Computed values

formula; case; theory; nearest Ni neighbour distance from the Ta solute [angstrom]; nearest Al neighbour distance from the Ta solute [angstrom]; Voronoi volume of the Ta solute [Å^3]
Ta substituting for Al at the Σ5 (310)[001] symmetric tilt grain boundary in NiAl with the CsCl structure; site of lowest segregation energy, one solute atom per 0.78 nm²; r²SCAN; 2.47; 2.87; 13.3